With PET-OMat-S (machine-learned potential), we obtain for SnMg2Cs4Si (Amm2) an E_form of -0.05 eV per atom. Calculations on Al3N2P (Cmc21) with B3PW91 yield a calculated band gap Eg of 3.94 eV. With optPBE-vdW, we obtain for the (100) surface of Y2Cr2CSi2 (C2/m) (8.5 Å film) (remark: doubtful: it includes the strain energy of another functional's geometry) a surface energy per unit area of 2.42 J/m2. With TM, we obtain for a neutral Hg vacancy defect (site 3 of 3) in Zn2Hg3SeTe4 (Imm2) (30-atom cell, from the pure elements) (remark: doubtful: it includes the strain energy of another functional's geometry) a defect formation energy of 1.47 eV.